Compound	Case	Functional	Remark	Result
O vacancy near the amorphous HfO2/amorphous In3GaZn2O8 interface	0.1 Å into the amorphous HfO2 from interface 1, at a site bonded to 2 Hf + 1 Zn, Fermi level at the VBM of amorphous In3GaZn2O8, against O2 molecules	r²SCAN	one site in one model; not converged with the cell's size; a lower structure may be missing; not checked against measurements	E_form(q = +2) 0.25 eV
interstitial hydrogen in amorphous indium zinc oxide (In:Zn = 2:1)	mean over sites, Fermi level at the conduction band minimum, against ½H2	DD-PBE0	a learned potential made the glass; not checked against measurements	E_form, charge state +1 -0.97 eV
Al(CH3)2/IrAl(110) with mixed Al/Ir termination	-	r2SCAN+rVV10//rev-vdW-DF2	the same calculation in rev-vdW-DF2 missed its lab check	ΔEf (vs. Al(s), CH4(g), H2(g)) -0.64 eV
tailed-C7 adsorbed on Ru(0001)	tailed-C7: a ring of six bare carbon atoms with a seventh on it	optB88-vdW//rev-vdW-DF2	the same calculation in rev-vdW-DF2 missed its lab check	ΔE_form (ref. CH4(g) and H2(g)) 12.23 eV
adsorbed CHNH on the silicon-terminated (210) surface of TiSi (indexed with b < c < a)	-	optB88-vdW//rev-vdW-DF2	the same calculation in rev-vdW-DF2 missed its lab check	formation energy relative to CH4(g), NH3(g) and H2(g) 1.06 eV
atomic Al on Co(0001)	-	RPBE//rev-vdW-DF2	the same calculation in rev-vdW-DF2 missed its lab check	formation energy with solid elemental Al as reference 0.01 eV
O_i defect in amorphous In-Ga-Zn oxide, cation ratio In:Ga:Zn = 2:1:2	at a site where it rests at charge 0 as a peroxide ion, with O bonded to Ga at 2.12 Å, In at 2.23 Å, and O bonded to Ga at 1.94 Å, Zn at 1.97 Å, Fermi level at the conduction band minimum, against ½O2	DD-PBE0	a learned potential made the glass; not checked against measurements, and a related check on crystals missed; one site in one model	E_form, charge state 0 1.05 eV; E_form, charge state -2 -1.03 eV
Mo((CH3)3CN)2(N(CH3)2) adsorbed on Mo(321)	-	rev-vdW-DF2	this method missed its lab check	reaction energy to form it from solid molybdenum and gaseous CH4, NH3 and H2 3.32 eV
N_O in amorphous In-Ga-Zn-O (In:Ga:Zn = 2:1:1)	at an O site originally bonded to Ga at 1.79 Å, Zn at 1.93 Å, In at 2.08 Å, Fermi level at the conduction band minimum, against ½N2 and ½O2	HSE06 (relaxed in HSE06)	a learned potential made the glass; not checked against measurements, and a related check on crystals missed; one site in one model	E_form, charge state +1 5.24 eV; E_form, charge state 0 4.67 eV; E_form, charge state -1 4.58 eV
O_i defect in amorphous In-Ga-Zn oxide, cation ratio In:Ga:Zn = 3:1:1	mean over sites, Fermi level at the conduction band minimum, against ½O2	HISS	a learned potential made the glass; not checked against measurements, and a related check on crystals missed	E_form, charge state 0 0.70 eV; E_form, charge state -2 -1.33 eV
single F-for-O substitution in amorphous-phase InGaZnO4	at an O site originally bonded to Ga at 1.82 Å, Zn at 2.01 Å, In at 2.11 Å, Fermi level at the conduction band minimum, against ½F2 and ½O2	r²SCAN	a learned potential made the glass; not checked against measurements; one site in one model; the ion has left its site, so it's more like an interstitial near a neutral vacancy	E_form, charge state -1 0.27 eV
interstitial H near the interface of Si3N4 on the polar faces of Al0.25Ga0.75N	1.2 Å into the Al0.25Ga0.75N from interface 1, the metal face, (0001), of Al0.25Ga0.75N against Si3N4, bonded to 1 N at charge +1, bonded to 2 Al + 1 Ga at charge -1, Fermi level at the VBM of Al0.25Ga0.75N, against H2 molecules	HISS	one site in one model; the H stays a proton, with its electrons on the stack's own atoms; not checked against measurements	E_form(q = 0) 2.68 eV
OH adsorbed on Ir(111) precovered with 7.8 CH per nm²	1.03 nm² cell	r2SCAN+rVV10//rev-vdW-DF2	the same calculation in rev-vdW-DF2 missed its lab check on clean surfaces	ΔE_form (ref. H2O(g) and H2(g)) 0.14 eV; ΔΔE_ads vs. clean surface (positive = weaker binding) 0.04 eV
Al(CH3CH(CH3)O)(CH3) adsorbed on Al-terminated γ-TiAl(110)	-	rev-vdW-DF2	this method missed its lab check	reaction energy to form it from solid aluminum and gaseous CH4, H2O and H2 0.15 eV
Al(C2H5)3I surface species on an Al3Ti(110) slab with aluminum termination	-	optB88-vdW//rev-vdW-DF2	the same calculation in rev-vdW-DF2 missed its lab check	reaction energy to form it from solid aluminum and gaseous CH4, HI and H2 1.56 eV
adsorbed CH2C(O)CHCO on Rh(111)	-	rev-vdW-DF2	this method missed its lab check	formation energy relative to CH4(g), H2O(g) and H2(g) 4.26 eV
CNH on the silicon-terminated (021) surface of C49-phase TiSi2 (lattice parameters a < c < b)	-	optB88-vdW//rev-vdW-DF2	the same calculation in rev-vdW-DF2 missed its lab check	formation energy relative to CH4(g), NH3(g) and H2(g) 1.66 eV
Ni(CH2CHCH2)/NiAl(110) adsorption system (Al/Ni-terminated, 12.8 Al/nm² preadsorbed)	0.94 nm² cell	r2SCAN+rVV10//rev-vdW-DF2	the same calculation in rev-vdW-DF2 missed its lab check on clean surfaces	ΔEf (vs. Ni(s), CH4(g), H2(g)) 1.91 eV
O_i defect in amorphous In-Ga-Zn oxide, cation ratio In:Ga:Zn = 1:1:2	at a site where it rests at charge 0 as a peroxide ion, with O bonded to Ga at 2.14 Å, Zn at 2.16 Å, In at 2.22 Å, and O bonded to Ga at 1.91 Å, Zn at 2.10 Å, Zn at 2.11 Å, Fermi level at the conduction band minimum, against ½O2	HSE06 (relaxed in HSE06)	a learned potential made the glass; not checked against measurements, and a related check on crystals missed; one site in one model	E_form, charge state 0 1.20 eV; E_form, charge state -1 0.70 eV; E_form, charge state -2 -0.59 eV
Mo2N(001) slab (β phase, Mo/N termination) with MoO2(HCl)(NH2) adsorbed	-	optB88-vdW//rev-vdW-DF2	the same calculation in rev-vdW-DF2 missed its lab check; a bond is so stretched that an adsorbate may be little more than its pieces; some starts fell apart, so it may be short-lived	formation energy E_f with respect to solid molybdenum and gaseous HCl, NH3, H2O and H2 -3.70 eV
N on O's site in amorphous In-Ga-Zn oxide (In:Ga:Zn = 2:1:3)	at an O site originally bonded to Ga at 1.78 Å, Zn at 1.88 Å, Zn at 1.97 Å, Fermi level at the conduction band minimum, against ½N2 and ½O2	r²SCAN	a learned potential made the glass; not checked against measurements, and a related check on crystals missed; one site in one model	E_form, charge state +1 4.68 eV; E_form, charge state -1 4.40 eV
AlHF adsorbed on W(110)	-	rev-vdW-DF2	this method missed its lab check	formation energy relative to Al(s) and HF(g) -3.16 eV
F_i defect in amorphous In-Ga-Zn oxide, cation ratio In:Ga:Zn = 1:3:6	mean over sites, Fermi level at the conduction band minimum, against ½F2	HISS	a learned potential made the glass; not checked against measurements	E_form, charge state -1 -4.04 eV
CH2CCHC(ads) on (Co,Si)-terminated CoSi(100) (Si precoverage = 13.7 atoms/nm²)	1.17 nm² cell	r2SCAN+rVV10//rev-vdW-DF2	the same calculation in rev-vdW-DF2 missed its lab check on clean surfaces; the slab's lower magnetic state isn't used	ΔE_form (ref. CH4(g) and H2(g)) 5.52 eV; ΔΔE_ads vs. clean surface (positive = weaker binding) 0.21 eV